First-principles data

crystal & space group & system & method & remark & formation energy [eV per atom] \\
\hline
GeBiSbSe4 & Pm & Pm order with 67% unlike pairs & rev-vdW-DF2 & - & -0.29 \\
CdTaNO2 & P4mm & - & PBEsol & - & -1.44 \\
Ta₂Cr₃Ru & R3̄m & - & MACE-MPA-0 (machine-learned potential) & - & -0.15 \\
C₁₀CdMn₂O₁₀ & P1̄ & - & vdW-DF-C09 & - & -0.69 \\
Mn₃SeO₈ & P2 & - & PBEsol & not the ground state & -1.44 \\
Ga₂AlP₃ & Cm & Cm configuration, 39% heteroatomic pairs & PET-OMat-S (machine-learned potential) & - & -0.48 \\
Ba₃Sn₂O₇ & Cmmm & - & mBEEF & doubtful: it includes the strain energy of another functional's geometry & -2.48 \\
Mg₅Pt₃ & Cmmm & - & PET-MAD-S 1.6 (machine-learned potential) & - & -0.74 \\